Simulation summary

[DFT (r2SCAN)] Pd6MgY in P4/mmm: reflectance (450 nm) = 58 %, reflectance (550 nm) = 52 %, reflectance (633 nm) = 45 %, reflectance (650 nm) = 46 %
[DFT (r2SCAN)] In5RhPa in P4/mmm: states at Fermi level with spin-orbit coupling = 0.64 per eV per atom
[r2SCAN+rVV10] TlC6OF5 in P-1: shear modulus = 6.6 GPa, Young's modulus = 17.7 GPa, Poisson ratio = 0.33, density = 3.89 g/cm³, hydrostatic bulk modulus = 16.6 GPa, universal anisotropy index = 4.0
[DFT (r2SCAN)] InIrLa4 in F-43m: shear modulus = 17.7 GPa, Young's modulus = 47.7 GPa, Poisson ratio = 0.35, density = 7.79 g/cm³, hydrostatic bulk modulus = 52.8 GPa, universal anisotropy index = 0.08
[DFT (r2SCAN)] Sr2RhSi3 in Fmmm: colour CIELAB (L*) = 70, colour CIELAB (a*) = 8, colour CIELAB (b*) = 4, colour CIELAB (C*) = 9
[DFT (r2SCAN)] Ba2CuZnO4 in P4/mmm: mean spins with what they induce (Cu) = 0.59 μB
[r2SCAN+rVV10] USm2Cs2Se6 in C2/m: net moment without 4f moments = 0.00 μB per formula unit
[r2SCAN+rVV10] CaNi in P63/mmc: wavelength (dip in reflectance) = 580 nm, reflectance (dip in reflectance) = 41 %